Compound  Symmetry  Theory  Magnetic moment per atom [μ_B/atom]
Co1 Cs1 Se2  #71  r²SCAN+rVV10  0.00